Calculated properties

Compound	Space group	Theory	Ca–neighbour distance averaged over the 9 closest atoms [Å]
ordered Sr₀.₅Ca₂.₅Sn₅	Amm2	DFT-r2SCAN	3.421
Ca₃FeO₈PtSr	Amm2	DFT-r2SCAN	2.611